[DFT-r2SCAN] CuMnSr2P2F in Pmmn: energy of formation = -1.62 eV/atom
[DFT-r2SCAN] Mo3Pu2Si4 in P2_1/c: energy of formation = -0.56 eV/atom
[DFT-r2SCAN] CoGeO4H in Pm, NM calculation: energy of formation = -1.44 eV/atom
[DFT-r2SCAN] CoMnB in Pmma: energy of formation = -0.28 eV/atom
[DFT-r2SCAN] Cd2BaSb2 in P-3m1: energy of formation = -0.70 eV/atom
[DFT-r2SCAN] LaCuAl3 in I4mm: energy of formation = -0.51 eV/atom
[DFT-PBE] hexagonal cesium vanadium trichloride: energy of formation = -1.62 eV/atom
[DFT-r2SCAN] V4LiO5 in P-1: energy of formation = -2.37 eV/atom
[r²SCAN+rVV10] ordered ZrBr1.5Cl0.5 in Cm: energy of formation = -1.62 eV/atom
[DFT-r2SCAN] NiY2N2 in I4/mmm: energy of formation = -1.48 eV/atom
[DFT-r2SCAN] La4PbI5 in C2/m: energy of formation = -1.44 eV/atom
[HSEsol] BeMg3Po4 in P-43m: energy of formation = -0.57 eV/atom
[DFT-r2SCAN] Cr3S4 in I4_1/amd: energy of formation = -0.99 eV/atom; vs observed: Cr3S4 (brezinaite, C2/m): formation enthalpy = -599.2 kJ/mol (298.15 K)
[DFT-r2SCAN] ZnNi2La in R-3m: energy of formation = -0.31 eV/atom
[DFT-PBEsol] CuTbSi in P6_3/mmc: energy of formation = -0.71 eV/atom
[rev-vdW-DF2] SiBrF3 in R3m: energy of formation = -2.55 eV/atom
[DFT-PBE] Fe3Ni6Se4S4 in R3m: energy of formation = -0.36 eV/atom
[DFT-r2SCAN] AlCuPt2 in Cmmm: energy of formation = -0.71 eV/atom
[DFT-r2SCAN] Ni4MnP in Cmcm: energy of formation = -0.33 eV/atom
[DFT-r2SCAN] wurtzite boron phosphide: energy of formation = -0.47 eV/atom; vs observed: BP (phase not stated): formation enthalpy = -27.6 kcal/mol (298 K, crystalline, fluorine bomb calorimetry)
[DFT-r2SCAN] KCrSe2 in I-42d: energy of formation = -0.94 eV/atom
[r²SCAN+rVV10] TaAgTl2S4 in C2/c: energy of formation = -0.72 eV/atom
[DFT-r2SCAN] Rb3SbTe4 in I-43m: energy of formation = -0.83 eV/atom
[r²SCAN+U] V2Mn6O11 in P-1: energy of formation = -2.12 eV/atom